DFT results

Compound  Symmetry  Theory  Result
Cl4 Cr1 Cs2  Cmce  r2SCAN+U+rVV10 shifted to the HSE06 gap  direct absorption edge (α = 1 μm⁻¹) 3.22 eV; calculated optical absorption onset relative to Eg 0.08 eV; direct absorption edge (α = 10 μm⁻¹) 3.22 eV; direct absorption coefficient at 589 nm 0.00 per μm; maximum theoretical PV efficiency for a 0.5-micrometer-thick absorber (direct absorption only) 2.6 %
Mn3 Zn5  Cmmm  r2SCAN  R at λ = 450 nm 56 %; R at λ = 550 nm 56 %; R at λ = 633 nm 62 %; R at λ = 650 nm 62 %
C₁₇H₁₅N₃S₂  P1̄  r2SCAN+rVV10 shifted to the HSE06 gap  principal refractive index at 589 nm (axis inclined 34° to c) 1.68; index of refraction at 50° to the a-axis for a wavelength of 589 nm 2.05; refractive index at 589 nm for light polarized at 37° to b 2.13
P1 S3 Sc4  Cmmm  r2SCAN  absorption cross section per unit volume of a small sphere in water from 400 to 700 nm 29 μm²/μm³; absorption cross section per unit volume of a small sphere in water from 700 to 1350 nm 14 μm²/μm³
Ag1 Rh4 Sc5  P4/mmm  r2SCAN  ωp 4.17 eV; root-mean-square Fermi velocity 5.51 ×10⁵ m/s; product of resistivity and mean free path 16.8 ×10⁻¹⁶ Ω m²; min. plasma freq. 4.09 eV; ωp,max 4.32 eV; resistivity–mean free path product along the best axis 16.7 ×10⁻¹⁶ Ω m²
Ti4VIr5  Pmmm  r2SCAN  mean Bader basin volume V_Bader of Ti 8.9 Å3; mean Bader basin volume V_Bader of V 9.1 Å3; mean Bader basin volume V_Bader of Ir 20.3 Å3
Al1 Au1 Yb1  Pnma  r2SCAN  formation energy from the elements -0.81 eV/atom
Li1 Pa1 S4 U2  P2/m  r2SCAN  density of electronic states at εF 0.64 per eV per atom
Ti4AlGe7  I-4m2  r2SCAN  Ti 3d PDOS at EF (states/eV/Ti atom) 0.51; Al 3p PDOS at EF (states/eV/Al atom) 0.061; Ge 4s PDOS at EF (states/eV/Ge atom) 0.005; Ge 4p PDOS at EF (states/eV/Ge atom) 0.068
C₆H₁₂CaO₁₂Zn  C2/c  r2SCAN+rVV10  mh at 19° to the (001) plane normal 8.2 m_0; b-axis hole mass mh,b 18 m_0; hole band mass in a direction inclined at 19° to [100] 47 m_0
K2 Pa1 Se6 U2  C2/m  r2SCAN+rVV10 shifted to the HSE06 gap  static refractive index n(0) 2.89; optical dielectric constant 8.38; n at 589 nm 2.04; long-wavelength refractive-index anisotropy 0.983; 589 nm birefringence 0.405; direct absorption edge (α = 1 μm⁻¹) 0.96 eV
Cl8 Co2 Cr1 Tl1  R3̄  r2SCAN+U+rVV10 shifted to the HSE06 gap  static refractive index n(0) 1.98; optical dielectric constant 3.91; n at 589 nm 2.05; long-wavelength refractive-index anisotropy 0.002; 589 nm birefringence 0.009; Vd 14
C2 Na1 O6 Rb2  R3̄m  r2SCAN  bare Drude plasma energy 0.77 eV; smallest eigenvalue of the unscreened plasma frequency tensor 0.41 eV; energy of the lowest plasmon mode 0.48 eV; threshold photon energy ħω_ib for interband absorption 1.32 eV; transparency window width above the plasmon energy 0.84 eV; solar absorptance of an opaque sample 92 %
V2Ni9Sb  P4/mmm  r2SCAN  per-atom electron population of the occupied Sb(5p) states 3.7; centroid of the occupied Sb 5p PDOS (EF = 0) -5.33 eV
Ba11 In6 O3  I4/mcm  r2SCAN  per-atom electron population of the occupied O(2p) states 5.3; centroid of the occupied O 2p PDOS (EF = 0) -3.54 eV
Mg6InBi  P4/mmm  r2SCAN  formation energy from the elements -0.12 eV/atom